Simulation summary

Q: What does CHGNet 0.3.0 (machine-learned potential) give for V$_3$GeN in #63 ((001)-plane biaxial strain: +3.6%, cell clamped out of plane)?
A: The strain-induced change in total energy is 27.35 meV per atom and the mean in-plane stress σ$_∥$ (positive = tensile) is 9.587 GPa.

Task: estimate the MACE-MPA-0 (machine-learned potential) result for Pb$_2$CdSnSe$_2$S$_2$ in #6 ((100) in-plane biaxial strain of -0.8%).
Answer: strain-induced change in total energy 0.689 meV per atom and mean in-plane stress σ$_∥$ (positive = tensile) -0.528 GPa

Task: estimate the PET-MAD-S 1.6 (machine-learned potential) result for NaBaLaBr$_6$ in #143 ((0001)-plane biaxial strain: +1%, cell clamped out of plane).
Answer: strain-induced change in total energy 1.268 meV per atom and mean in-plane stress σ$_∥$ (positive = tensile) 0.644 GPa

Task: estimate the PBEsol result for monoclinic Ba$_2$BiTaO$_6$ (uniaxial ε_[010] = -4.5%, ε$_⊥$ = 0) (remark: doubtful: two programs disagree under PBEsol).
Answer: strain-induced change in total energy 23.23 meV per atom

Task: estimate the r²SCAN result for Pd$_2$Au$_8$InSn in #2 ((001)-plane biaxial strain: -2.25%, cell clamped out of plane) (remark: doubtful).
Answer: strain-induced change in total energy 17.98 meV per atom

Q: What does r²SCAN+rVV10 give for MoO3 in Cmcm (-1% uniaxial strain along [100])?
A: The strain-induced change in total energy is 1.933 meV per atom and the σ (uniaxial, tension positive) is -4.721 GPa.

Task: estimate the r²SCAN result for W$_3$MoCu$_2$Al$_{10}$ in #123 ((001) in-plane biaxial strain of +1%).
Answer: strain-induced change in total energy 3.375 meV per atom and mean in-plane stress σ$_∥$ (positive = tensile) 3.742 GPa

Task: estimate the PET-OMat-S (machine-learned potential) result for Fe$_5$Si in #164 ((0001) in-plane biaxial strain of -0.5%).
Answer: strain-induced change in total energy 0.703 meV per atom and mean in-plane stress σ$_∥$ (positive = tensile) -2.040 GPa

Q: What does r²SCAN+rVV10 give for Pb$_5$GeO$_8$ in #2 ((001) in-plane biaxial strain of -2%)?
A: The strain-induced change in total energy is 6.565 meV per atom and the mean in-plane stress σ$_∥$ (positive = tensile) is -3.133 GPa.

Q: What does MACE-MPA-0+D3(BJ) (machine-learned potential) give for Sb$_4$Ta$_2$O$_{11}$ in #2 ((001)-plane biaxial strain: +3%, cell clamped out of plane)?
A: The strain-induced change in total energy is 13.75 meV per atom and the mean in-plane stress σ$_∥$ (positive = tensile) is 4.249 GPa.

Q: What does MEAM (force field) give for rock salt titanium carbide in #225 (-0.5% strain applied along the [110] axis)?
A: The strain-induced change in total energy is 0.306 meV per atom and the σ (uniaxial, tension positive) is -1.822 GPa.

Q: What does PET-OMAD-S (machine-learned potential) give for Sr10N4SeS3 in P1 (-3% biaxial strain in the (010) plane, other dimensions held)?
A: The strain-induced change in total energy is 17.92 meV per atom and the mean in-plane stress σ$_∥$ (positive = tensile) is -4.129 GPa.

Q: What does MACE-MPA-0 (machine-learned potential) give for cubic silicon nitride ((111) in-plane biaxial strain of -1.5%)?
A: The strain-induced change in total energy is 10.48 meV per atom and the mean in-plane stress σ$_∥$ (positive = tensile) is -13.34 GPa.

Task: estimate the PET-OMat-S (machine-learned potential) result for V$_3$Cr$_3$Ge$_2$ in #25 (shear strain of +3% between the [010] and [001] directions).
Answer: strain-induced change in total energy 3.860 meV per atom and stress in shear 3.200 GPa

Q: What does PET-OMat-S+D3(BJ) (machine-learned potential) give for In$_4$GaN$_5$ in #82 ((001)-plane biaxial strain: +2.4%, cell clamped out of plane)?
A: The strain-induced change in total energy is 14.74 meV per atom and the mean in-plane stress σ$_∥$ (positive = tensile) is 6.298 GPa.

Task: estimate the r²SCAN result for Sn$_3$Pb$_3$C$_4$Ge$_2$ in #25 (uniaxial ε_[100] = -3%, ε$_⊥$ = 0) (remark: doubtful).
Answer: strain-induced change in total energy 9.700 meV per atom

Task: estimate the SevenNet-0 (machine-learned potential) result for FeIr$_2$Co in #59 ((001) in-plane biaxial strain of -1%).
Answer: strain-induced change in total energy 2.625 meV per atom and mean in-plane stress σ$_∥$ (positive = tensile) -3.392 GPa

Task: estimate the PET-OMAD-S+D3(BJ) (machine-learned potential) result for RuAl$_2$ in #139 (+1% strain applied along the [110] axis).
Answer: strain-induced change in total energy 1.246 meV per atom and σ (uniaxial, tension positive) 2.887 GPa

Task: estimate the SevenNet-0 (machine-learned potential) result for Zn$_4$Hg$_3$Se$_3$Te$_4$ in #160 ((0001)-plane biaxial strain: +2%, cell clamped out of plane).
Answer: strain-induced change in total energy 6.144 meV per atom and mean in-plane stress σ$_∥$ (positive = tensile) 1.587 GPa

Q: What does r²SCAN+rVV10 give for Ti4PtS10 in C2/m (+3% biaxial strain in the (001) plane)?
A: The strain-induced change in total energy is 15.84 meV per atom and the mean in-plane stress σ$_∥$ (positive = tensile) is 4.434 GPa.

Task: estimate the r²SCAN result for Ta5Nb3 in P4/mmm (+0.75% biaxial strain in the (001) plane) (remark: doubtful).
Answer: strain-induced change in total energy 1.634 meV per atom

Task: estimate the PET-OMAD-S (machine-learned potential) result for Pb$_4$SnSe$_3$Te$_2$ in #107 ((001) in-plane biaxial strain of +2%).
Answer: strain-induced change in total energy 8.583 meV per atom and mean in-plane stress σ$_∥$ (positive = tensile) 2.164 GPa

Q: What does PET-OMAD-S (machine-learned potential) give for Ba$_3$Mg$_2$Cu$_2$As$_4$ in #164 (-1% strain applied along the [11-20] axis)?
A: The strain-induced change in total energy is 0.653 meV per atom and the σ (uniaxial, tension positive) is -0.832 GPa.

Task: estimate the CHGNet 0.3.0 (machine-learned potential) result for LaAu6Si2 in P4/mmm (-0.8% biaxial strain in the (001) plane).
Answer: strain-induced change in total energy 0.235 meV per atom and mean in-plane stress σ$_∥$ (positive = tensile) -0.243 GPa

Task: estimate the MACE-MPA-0 (machine-learned potential) result for Au$_7$Ag$_2$In$_2$ in #12 (+1% strain applied along the [001] axis).
Answer: strain-induced change in total energy 0.271 meV per atom and σ (uniaxial, tension positive) 0.437 GPa

Task: estimate the SevenNet-0 (machine-learned potential) result for Ba$_2$Zn$_7$Cd in #115 (uniaxial ε_[110] = +2%, ε$_⊥$ = 0).
Answer: strain-induced change in total energy 1.114 meV per atom and σ (uniaxial, tension positive) 0.746 GPa

Q: What does PET-OMAD-S (machine-learned potential) give for CsZnP in #187 (-2.4% strain applied along the [1-100] axis)?
A: The strain-induced change in total energy is 4.422 meV per atom and the σ (uniaxial, tension positive) is -2.174 GPa.

Task: estimate the PET-MAD-S 1.6 (machine-learned potential) result for ZrTiN$_2$ in #5 ((010) in-plane biaxial strain of -4.5%).
Answer: strain-induced change in total energy 68.42 meV per atom and mean in-plane stress σ$_∥$ (positive = tensile) -24.06 GPa

Task: estimate the SOGGA result for hexagonal InGaO$_3$ in #194 (shear strain of +1.5% between the [1-100] and [0001] directions).
Answer: strain-induced change in total energy 0.752 meV per atom and stress in shear 1.389 GPa

Task: estimate the r²SCAN result for Ag7Cu in R-3m (-3% biaxial strain in the (0001) plane, other dimensions held) (remark: doubtful).
Answer: strain-induced change in total energy 26.49 meV per atom

Q: What does SevenNet-l3i5 (machine-learned potential) give for Sc4AsSe3 in Cmmm (-1.5% uniaxial strain along [010])?
A: The strain-induced change in total energy is 2.016 meV per atom and the σ (uniaxial, tension positive) is -2.133 GPa.

Task: estimate the PET-OMat-S (machine-learned potential) result for CoNiAl$_3$ in #44 ((100) in-plane biaxial strain of +1%).
Answer: strain-induced change in total energy 1.905 meV per atom and mean in-plane stress σ$_∥$ (positive = tensile) 2.213 GPa